Computed values

According to HSE06, NbSCl (R3m) has a calculated band gap of 1.14 eV.
At the r2SCAN level, LiBa2Mg3 (R-3m) shows a net magnetization of 0.00 μB/atom.
At the r2SCAN level, chromium dioxide (R-3m) (remark: the magnetic order is undecided) shows a maximum atomic magnetic moment μ_max of 1.84 Bohr magnetons, a magnetic polarization J of 0.71 T, an abs(P(EF)) of 100 % and a magnetic energy difference ΔE = E_other − EFM (lowest-energy other order) of 3 meV per magnetic atom. As measured, CrO2 (P42/mnm) has a saturation magnetisation of 0.647 T (298 K).
At the r²SCAN+rVV10 level, Cs2CdFe(CN)6 (Fm-3m) shows a net magnetization of 0.00 μB/atom.
According to r²SCANh, cadmium metaborate (Aea2) has a calculated band gap of 5.04 eV.
At the r²SCAN+rVV10 level, lutetium oxyhydride (P42/mmc) shows a formation energy from the elements of -2.50 eV/atom.
At the r²SCAN+rVV10 level, RbPt2S3 (R-3m) shows a ρ_calc of 6.66 g/cm³, an energy relative to competing phases of -49 meV/atom and a cohesive energy of 4.51 eV/atom.
At the r²SCAN+rVV10 level, Bi2CdO6 (P-31m) shows a bulk elastic modulus of 58 GPa.
According to PBE, Fe3Co4Ge (Im-3m) has a calculated band gap of 0.00 eV.
At the r²SCAN+rVV10 level, AsSeI (P21/c) shows a ρ_calc of 5.17 g/cm³, an energy relative to competing phases of -21 meV/atom and a cohesive energy of 2.59 eV/atom.
According to r2SCAN, LuB2C2 (P4/mbm) has a net magnetization of 0.00 μB/atom.
At the PBE level, Heusler LiNi2Ge shows a net magnetization of 0.00 μB/atom.
At the r2SCAN level, RbBaGdH6 (P-62m) shows a ρ_calc of 4.58 g/cm³, an energy relative to competing phases of 27 meV/atom and a cohesive energy of 2.85 eV/atom.
At the r²SCAN+rVV10 level, Rb2Pd3Se4 (Fddd) shows a volume per atom of 26.2 A^3/atom.
According to HSE06, Na2Mn3Cl8 (R-3m) has a formation energy from the elements of -1.73 eV/atom.
According to HSE06, Sc2Ti2O7 (C2/m) has a calculated band gap of 5.50 eV.
According to r²SCAN+U, La3CuMn4O12 (R32) has a maximum atomic magnetic moment μ_max of 3.29 Bohr magnetons, a magnetic polarization J of 0.72 T, an abs(P(EF)) of 100 % and a magnetic energy difference ΔE = E_other − EFM (lowest-energy other order) of 53 meV per magnetic atom.
According to HSE06, Cs2Zn3S4 (P42/mcm) has a calculated smallest valence-to-conduction band separation at the same k-point of 3.41 eV and a ρ_calc of 4.19 g/cm³. Experiment gives Cs2Zn3S4 (Cs2Mn3S4 type, Ibam) a density of 4.22 g/cm³ (directly measured density).
According to r2SCAN, Co4Se3S5 (R3) has a formation energy from the elements of -0.39 eV/atom.
According to r²SCAN+rVV10, CoGe3Se8 (P-3m1) has a net magnetization of 0.00 μB/atom.
At the r2SCAN level, Sr2FeAlO6 (P4/mmm) shows a formation energy from the elements of -2.61 eV/atom.
According to HSE06, NaF2 (P-1) has a calculated band gap of 4.35 eV.
According to PBE, Gd6S11 (C2) has a net magnetization of 0.00 μB/atom.
According to r2SCAN, Lu2Pt (Pnma) has a formation energy from the elements of -1.05 eV/atom.